Simulation summary

GaN (gallium nitride), Hg_{Ga}, charge 0, spin 1/2, about Cs symmetry, nucleus: Ga with 4 N at 1.93 to 1.94 Å, 1.94 Å from the atom with the most spin, mean of 2 alike by HSE06 => quadrupole coupling eQVzz/h of ⁶⁹Ga 11.6 MHz, field-gradient asymmetry η 0.30, net spin on the atom (in its Voronoi cell) -0.005 electrons, net s spin on the atom (in its PAW sphere) -0.005 electrons, net p spin on the atom (in its PAW sphere) -0.009 electrons, net d spin on the atom (in its PAW sphere) 0.008 electrons
beta-Ga2O3, Br_{O}, charge +2, spin 1/2, on the O site with 3 Ga at a mean 1.91 Å, about C1 symmetry, nucleus: Ga with 5 O at 1.90 to 2.07 Å and 1 Br at 2.49 Å, 3.83 Å from the atom with the most spin by HSE06 (remark: this charge is never the stable one) => quadrupole coupling eQVzz/h of ⁶⁹Ga -9.54 MHz, field-gradient asymmetry η 0.57, net spin on the atom (in its Voronoi cell) -0.001 electrons, net s spin on the atom (in its PAW sphere) -0.001 electrons, net p spin on the atom (in its PAW sphere) -0.001 electrons